[LDA] B2 AlCo (remark: doubtful): mean Fermi speed = 2.930 10⁵ m/s
[PBE] Hf2CrN3 (I4/mmm): net magnetization = 0.4 μ_B/atom